Simulation summary

| Formula | Case | Theory | Remark | Ir 4f7/2 core-electron binding energy (CEBE) from EF on a scale anchored to one measured line [eV] | ΔBE(Ir 4f7/2) vs. the substrate peak [eV] | Initial-state component of the Ir 4f7/2 binding energy shift with respect to the substrate line [eV] | Final-state contribution to the Ir 4f7/2 core-level shift relative to the substrate peak [eV] |
|---|---|---|---|---|---|---|---|
| Ir(111) slab with a p(2×2) array of O adatoms in threefold fcc positions (¼ monolayer) | surface Ir atom (bonded to O and 9 Ir, and to C of the adsorbate; 1.2 Å below the adsorbate-free surface's top heavy atom; one of 2 alike) beside reacted Mo(CO)6 (split into C5MoO5 (on Ir and O) and CO (on Ir)), coverage 0.98 per nm² | r²SCAN ΔSCF on r²SCAN+rVV10 geometries | its lab check passed, but had no case like this; other products may be lower | 60.74 | -0.07 | -0.16 | 0.09 |